First-principles data

underdense amorphous InGaZnO4 of density 4.75 g/cm³, In atom (bonded to 5 O; 3.77 Å from the defect) at an O vacancy holding one H (charge +1; as H on metal; the missing O was bonded to 1 In and 3 Zn; nearest metals Zn at 1.9 Å, In at 1.9 Å, Zn at 2.0 Å, Zn at 3.1 Å and Zn at 3.2 Å) by HSE06 on r²SCAN geometries (remark: such values missed their lab check, which had only other elements; a learned potential made the glass) => indium-115 quadrupolar coupling C_Q -97 MHz